SiO adsorbed on the (111) facet of NiSi2 with Si as the terminating layer by detailed balance with unit sticking on r2SCAN+rVV10//rev-vdW-DF2 (remark: the same calculation in rev-vdW-DF2 missed its lab check on binding energies) → lg(k_des/s⁻¹) at T = 200 °C -14.4, lg(k_des/s⁻¹) at T = 300 °C -9.0, lg(k_des/s⁻¹) at T = 400 °C -5.2
SiI3N(C(CH3)(NCH3))(CH3) adsorbed on Ru/Si-terminated CsCl-type RuSi(110) by detailed balance with unit sticking on r2SCAN+rVV10//rev-vdW-DF2 (remark: the same calculation in rev-vdW-DF2 missed its lab check on binding energies; a lower, chelated state may have been missed) → lg(k_des/s⁻¹) at T = 200 °C 7.0, lg(k_des/s⁻¹) at T = 300 °C 9.3, lg(k_des/s⁻¹) at T = 400 °C 10.9
SiH3I adsorbed on the (110) facet of Mo3Si with Si as the terminating layer by detailed balance with unit sticking on rev-vdW-DF2 (remark: this method missed its lab check on binding energies; some starts fell apart, so it may be short-lived) → lg(k_des/s⁻¹) at T = 200 °C -0.9, lg(k_des/s⁻¹) at T = 300 °C 2.2, lg(k_des/s⁻¹) at T = 400 °C 4.3
CH3CCC(CH3)O adsorbed on the (100) facet of RuAl with Al as the terminating layer by detailed balance with unit sticking on RPBE//rev-vdW-DF2 (remark: the same calculation in rev-vdW-DF2 missed its lab check on binding energies) → lg(k_des/s⁻¹) at T = 200 °C -0.6, lg(k_des/s⁻¹) at T = 300 °C 2.9, lg(k_des/s⁻¹) at T = 400 °C 5.2
PH3/Ir(111) by detailed balance with unit sticking on optB88-vdW//rev-vdW-DF2 (remark: the same calculation in rev-vdW-DF2 missed its lab check on binding energies; some starts fell apart, so it may be short-lived) → lg(k_des/s⁻¹) at T = 200 °C -3.3, lg(k_des/s⁻¹) at T = 300 °C -0.1, lg(k_des/s⁻¹) at T = 400 °C 2.2
cyclo[CH(SiCl3)CHCHCHCH] adsorbed on Ni/Si-terminated NiSi(010) (axes b < a < c) by detailed balance with unit sticking on RPBE//rev-vdW-DF2 (remark: the same calculation in rev-vdW-DF2 missed its lab check on binding energies) → lg(k_des/s⁻¹) at T = 200 °C 11.8, lg(k_des/s⁻¹) at T = 300 °C 13.1, lg(k_des/s⁻¹) at T = 400 °C 14.0
Al(C2H5)F2 on Al-terminated gamma-TiAl(110) by detailed balance with unit sticking on rev-vdW-DF2 (remark: this method missed its lab check on binding energies) → lg(k_des/s⁻¹) at T = 200 °C -2.4, lg(k_des/s⁻¹) at T = 300 °C 1.1, lg(k_des/s⁻¹) at T = 400 °C 3.6
cyclo[C(CH3)CH2CH2CH2CH] adsorbed on Sc/Si-terminated ScSi(010) (axes c < a < b) by detailed balance with unit sticking on r2SCAN+rVV10//rev-vdW-DF2 (remark: the same calculation in rev-vdW-DF2 missed its lab check on binding energies; the program warned about an electronic state) → lg(k_des/s⁻¹) at T = 200 °C 7.6, lg(k_des/s⁻¹) at T = 300 °C 9.2, lg(k_des/s⁻¹) at T = 400 °C 10.2
Zr(N(CH3)2)4 adsorbed on Si-terminated ZrSi2(021) (axes c < a < b) by detailed balance with unit sticking on rev-vdW-DF2 (remark: this method missed its lab check on binding energies) → lg(k_des/s⁻¹) at T = 200 °C 0.5, lg(k_des/s⁻¹) at T = 300 °C 4.4, lg(k_des/s⁻¹) at T = 400 °C 7.2
SiHCl3/Mo(110) by detailed balance with unit sticking on optB88-vdW//rev-vdW-DF2 (remark: the same calculation in rev-vdW-DF2 missed its lab check on binding energies; some starts fell apart, so it may be short-lived) → lg(k_des/s⁻¹) at T = 200 °C 9.8, lg(k_des/s⁻¹) at T = 300 °C 10.8, lg(k_des/s⁻¹) at T = 400 °C 11.5
Al(Me-amd)Cl2 adsorbed on Al-terminated θ-CuAl2(001), Me-amd: N,N'-dimethylacetamidinate by detailed balance with unit sticking on r2SCAN+rVV10//rev-vdW-DF2 (remark: the same calculation in rev-vdW-DF2 missed its lab check on binding energies) → lg(k_des/s⁻¹) at T = 200 °C 0.7, lg(k_des/s⁻¹) at T = 300 °C 4.4, lg(k_des/s⁻¹) at T = 400 °C 6.9
NH3 adsorbed at the (011) face of PtSi with Si termination (axis convention b < a < c) by detailed balance with unit sticking on r2SCAN+rVV10//rev-vdW-DF2 (remark: the same calculation in rev-vdW-DF2 missed its lab check on binding energies) → lg(k_des/s⁻¹) at T = 200 °C 1.7, lg(k_des/s⁻¹) at T = 300 °C 4.1, lg(k_des/s⁻¹) at T = 400 °C 5.8
NH3 adsorbed on N-terminated ε-TaN(10-11) by detailed balance with unit sticking on RPBE//rev-vdW-DF2 (remark: the same calculation in rev-vdW-DF2 missed its lab check on binding energies) → lg(k_des/s⁻¹) at T = 200 °C 3.7, lg(k_des/s⁻¹) at T = 300 °C 5.7, lg(k_des/s⁻¹) at T = 400 °C 7.1
AlH2Br adsorbed on Al/Sc-terminated Al3Sc(111) by detailed balance with unit sticking on rev-vdW-DF2 (remark: this method missed its lab check on binding energies; some starts fell apart, so it may be short-lived) → lg(k_des/s⁻¹) at T = 200 °C -1.3, lg(k_des/s⁻¹) at T = 300 °C 1.7, lg(k_des/s⁻¹) at T = 400 °C 3.9
PH3 adsorbed on Si-terminated CoSi2(111) by detailed balance with unit sticking on r2SCAN+rVV10//rev-vdW-DF2 (remark: the same calculation in rev-vdW-DF2 missed its lab check on binding energies) → lg(k_des/s⁻¹) at T = 200 °C 0.9, lg(k_des/s⁻¹) at T = 300 °C 3.6, lg(k_des/s⁻¹) at T = 400 °C 5.5
Al(CH3)2I adsorbed on the (110) facet of Al3Ta with Al as the terminating layer by detailed balance with unit sticking on optB88-vdW//rev-vdW-DF2 (remark: the same calculation in rev-vdW-DF2 missed its lab check on binding energies; some starts fell apart, so it may be short-lived) → lg(k_des/s⁻¹) at T = 200 °C 2.0, lg(k_des/s⁻¹) at T = 300 °C 4.8, lg(k_des/s⁻¹) at T = 400 °C 6.7
CF2O/Co(0001) by detailed balance with unit sticking on r2SCAN+rVV10//rev-vdW-DF2 (remark: the same calculation in rev-vdW-DF2 missed its lab check on binding energies) → lg(k_des/s⁻¹) at T = 200 °C 10.8, lg(k_des/s⁻¹) at T = 300 °C 11.8, lg(k_des/s⁻¹) at T = 400 °C 12.5
adsorbed Br atom on HfN(100) with mixed Hf–N termination by detailed balance with unit sticking on rev-vdW-DF2 (remark: this method missed its lab check on binding energies; the program warned about an electronic state) → lg(k_des/s⁻¹) at T = 200 °C -31.1, lg(k_des/s⁻¹) at T = 300 °C -23.3, lg(k_des/s⁻¹) at T = 400 °C -17.8
Al/Ir-terminated IrAl(110) with adsorbed H2O by detailed balance with unit sticking on rev-vdW-DF2 (remark: this method missed its lab check on binding energies) → lg(k_des/s⁻¹) at T = 200 °C 9.5, lg(k_des/s⁻¹) at T = 300 °C 10.4, lg(k_des/s⁻¹) at T = 400 °C 11.1
SiI2 adsorbed on the (110) facet of Mo5Si3 with Si as the terminating layer by detailed balance with unit sticking on RPBE//rev-vdW-DF2 (remark: the same calculation in rev-vdW-DF2 missed its lab check on binding energies) → lg(k_des/s⁻¹) at T = 200 °C -1.2, lg(k_des/s⁻¹) at T = 300 °C 2.0, lg(k_des/s⁻¹) at T = 400 °C 4.2
Ru(EtCp)(dmpd) adsorbed on Ru(10-15), dmpd: 2,4-dimethylpentadienyl by detailed balance with unit sticking on r2SCAN+rVV10//rev-vdW-DF2 (remark: the same calculation in rev-vdW-DF2 missed its lab check on binding energies) → lg(k_des/s⁻¹) at T = 200 °C -32.5, lg(k_des/s⁻¹) at T = 300 °C -23.8, lg(k_des/s⁻¹) at T = 400 °C -17.7
SiHCl3 adsorbed on Si-terminated MnP-type RhSi(011) (axes b < a < c) by detailed balance with unit sticking on rev-vdW-DF2 (remark: this method missed its lab check on binding energies) → lg(k_des/s⁻¹) at T = 200 °C 11.1, lg(k_des/s⁻¹) at T = 300 °C 11.9, lg(k_des/s⁻¹) at T = 400 °C 12.4
Al/Co-terminated CoAl(110) with adsorbed C2H2 by detailed balance with unit sticking on r2SCAN+rVV10//rev-vdW-DF2 (remark: the same calculation in rev-vdW-DF2 missed its lab check on binding energies; the slab's lower magnetic state isn't used) → lg(k_des/s⁻¹) at T = 200 °C -19.4, lg(k_des/s⁻¹) at T = 300 °C -13.1, lg(k_des/s⁻¹) at T = 400 °C -8.6
Ni(dmap)2 adsorbed on Ni-terminated δ-Ni2Si(100) (axes b < a < c), dmap: 1-dimethylamino-2-propoxide by detailed balance with unit sticking on r2SCAN+rVV10//rev-vdW-DF2 (remark: the same calculation in rev-vdW-DF2 missed its lab check on binding energies) → lg(k_des/s⁻¹) at T = 200 °C -13.1, lg(k_des/s⁻¹) at T = 300 °C -7.6, lg(k_des/s⁻¹) at T = 400 °C -3.7